* near-interfacial C DB (three back bonds to Si) with added Cl in a stack of SiO₂ on {0001}-oriented 4H-SiC, 1.0 Å deep in 4H-SiC, interface 2, C-face (0001̄) 4H-SiC/SiO₂: HISS (remark: one site in one model; shallow levels aren't counted; a lower structure may be missing) most stable charge state from the VBM to the CBM of 4H-SiC 0.00 e